Computed values

gas-phase reaction [CuF]2 → 2 CuF by a collision-limit estimate on r2SCAN-D4//PBE0-D3(BJ) (remark: not checked against measurements) -> maximum possible log10 k∞ at 200 °C, k∞ in s⁻¹ -7.1, maximum possible log10 k∞ at 300 °C, k∞ in s⁻¹ -3.1, maximum possible log10 k∞ at 400 °C, k∞ in s⁻¹ -0.3
gas-phase reaction TaHCl4 → TaHCl3 + Cl by a collision-limit estimate on ωB97M(2)//PBE0-D3(BJ) (remark: not checked against measurements) -> maximum possible log10 k∞ at 200 °C, k∞ in s⁻¹ -25.0, maximum possible log10 k∞ at 300 °C, k∞ in s⁻¹ -17.6, maximum possible log10 k∞ at 400 °C, k∞ in s⁻¹ -12.4
the gas-phase reaction GeCl4(PMe3) → GeCl4 + PMe3 by a collision-limit estimate on CCSD(T)//PBE0-D3(BJ) (remark: not checked against measurements; at the collision or kT/h limit) -> maximum possible log10 k∞ at 200 °C, k∞ in s⁻¹ 13.0
the gas-phase reaction Ge(SiCl3)Cl3 → GeCl3 + SiCl3 by a collision-limit estimate on ωB97M(2)//PBE0-D3(BJ) (remark: not checked against measurements) -> maximum possible log10 k∞ at 200 °C, k∞ in s⁻¹ -12.5, maximum possible log10 k∞ at 300 °C, k∞ in s⁻¹ -6.8, maximum possible log10 k∞ at 400 °C, k∞ in s⁻¹ -2.8